Calculated properties

## deformation-type (intrinsic) stacking fault on (111) in a random fcc Ag0.75Au0.25 alloy, without segregation
RPBE on r2SCAN geometries results
remark: the same calculation in r2SCAN missed its lab check
SFE: 16.8 mJ/m²

## ZrO2 in the monoclinic P21/c structure, Ge content 3.12% of cation sites, uncompensated oxygen-vacancy content 3.12% of oxygen sites, stress-free, one quasi-random Zr31GeO62 cell
r2SCAN+rVV10 results
remark: not checked against measurements
mean static dielectric constant at fixed strain: 19.6
mean electronic dielectric constant: 5.11
smallest principal component of the clamped static dielectric tensor: 16.4
middle eigenvalue of the static dielectric tensor at fixed strain: 20.3
highest principal static relative permittivity at constant strain: 22.2

## BaSi2 (#191), r2SCAN structure
PBEsol results
remark: the lattice has imaginary phonons at 295 K in one or more functionals
product of bulk resistivity and electron mean free path for current along a, with constant mean free path: 9.46 ×10⁻¹⁶ Ω m²
resistivity–mean free path product for transport along c, constant-λ approximation: 30.2 ×10⁻¹⁶ Ω m²
ρλ (constant λ, from direction-averaged σ): 12.3 ×10⁻¹⁶ Ω m²

## gas-phase dissociative ionization e⁻ + SiH3(dmae) → SiH2(dmae) + H⁺ + 2 e⁻, dmae: 2-dimethylaminoethoxo
CCSD(T)//ωB97X-D3(BJ) results
remark: not checked against measurements
thermochemical reaction threshold ΔE(0 K): 17.46 eV

## gaseous Rh(NH2NH)Cl2
r2SCAN-D4//ωB97X-D3(BJ) results
singlet–triplet splitting E(T) − E(S): 27.0 kJ mol⁻¹

## a bilayer of H-WSTe (Te-W-S from the bottom) on MoSe2 in AbA CaC stacking, sites lettered from the bottom, anions in capitals, strained to a common lattice
optB86b-vdW results
remark: not checked against measurements
valence-band maximum (VBM) vs. vacuum above the slab: -5.960 eV
vacuum-aligned CBM (top-side vacuum reference): -5.277 eV

## gas-phase negative ion formation via e⁻ + MnBr(CO)3 → Mn(CO)3 + Br⁻
ωB97M-V//ωB97X-D3(BJ) results
remark: not checked against measurements; the double hybrid and the other functionals disagree
thermochemical reaction threshold ΔE(0 K): 0.31 eV

## reaction Ru(Me-amd)* → Ru(CH3NC(CH3)NCH2)* + H* on Ru(10-11), Me-amd: N,N'-dimethylacetamidinate
r2SCAN+rVV10//rev-vdW-DF2 results
remark: the same calculation in rev-vdW-DF2 missed its lab check
transition-state energy relative to the adsorbed reactant: 0.66 eV